Cd3Pt4Ga (I4/mmm) / optB88-vdW / DOS near EF (about ±0.2 eV) 0.258 states/eV per atom
RbLiCdF6 (P312) / r2SCAN+SOC (remark: doubtful: a missing or small moment may come from starting with too little spin, or none) / DOS near EF (about ±0.2 eV) 1.090 states/eV per atom
PdPt2Sb2 (R-3m) / r2SCAN-L / DOS near EF (about ±0.2 eV) 0.379 states/eV per atom
FeB (P-6m2), +2.25% biaxial strain in the (11-20) plane, other dimensions held / DFT (LDA) / DOS near EF (about ±0.2 eV) 0.463 states/eV per atom / mean Fermi speed 3.486 10⁵ m/s / elastic strain energy 19.27 meV atom⁻¹ / mean biaxial stress (tension positive) 16.90 GPa
Hf2TiTe6 (P-3m1), +1% biaxial strain in the (0001) plane / rVV10 / DOS near EF (about ±0.2 eV) 0.397 states/eV per atom / elastic strain energy 1.612 meV atom⁻¹ / mean biaxial stress (tension positive) 0.868 GPa
TiIr2Au (P4/mmm), lattice parameters set to TiIr2Cu values / SCAN+rVV10 / DOS near EF (about ±0.2 eV) 0.462 states/eV per atom / mean Fermi speed 5.087 10⁵ m/s
LaYCu4 (F-43m) / DFT (r2SCAN) / DOS near EF (about ±0.2 eV) 0.946 states/eV per atom / free-carrier plasma energy averaged over all directions 4.083 eV / ⟨ρλ⟩ (orientational average) 9.994 10⁻¹⁶ Ω m²
germanium diselenide (P6_3mc), biaxially strained by -4.5% in the (0001) plane, cell otherwise fixed / r2SCAN+rVV10 / DOS near EF (about ±0.2 eV) 0.215 states/eV per atom / elastic strain energy 57.29 meV atom⁻¹ / mean biaxial stress (tension positive) -9.862 GPa
Ru6ZnSi (P4/mmm) / PBEsol+SOC / DOS near EF (about ±0.2 eV) 1.087 states/eV per atom
L1₂-ordered Pt3Ag, uniaxial [001] strain of +1.6% / DFT (PBEsol) / DOS near EF (about ±0.2 eV) 0.916 states/eV per atom / mean Fermi speed 4.289 10⁵ m/s / elastic strain energy 1.442 meV atom⁻¹ / uniaxial stress (+ tensile, − compressive) 2.014 GPa
TiTaNbIr (F-43m) / mBEEF / DOS near EF (about ±0.2 eV) 0.744 states/eV per atom / mean Fermi speed 3.728 10⁵ m/s
Zr2AlC MAX phase / TM / DOS near EF (about ±0.2 eV) 0.320 states/eV per atom
ordered In1.5Al0.5NAs (R3m) / optB88-vdW / DOS near EF (about ±0.2 eV) 0.098 states/eV per atom
Zr2Zn2GaSn (P-6m2) / DFT (PBEsol) / DOS near EF (about ±0.2 eV) 0.300 states/eV per atom / GH 66.28 GPa / Hill Young's modulus EH 167.0 GPa / elastic stiffness coefficient c11 207.8 GPa / elastic stiffness coefficient c12 80.49 GPa / elastic stiffness coefficient c13 81.42 GPa
Ti3Co2Ir3 (P-62m) / optB88-vdW / DOS near EF (about ±0.2 eV) 0.892 states/eV per atom
HfW2C2 (Immm), lattice parameters set to TiW2C2 values / DFT (r2SCAN) / DOS near EF (about ±0.2 eV) 0.364 states/eV per atom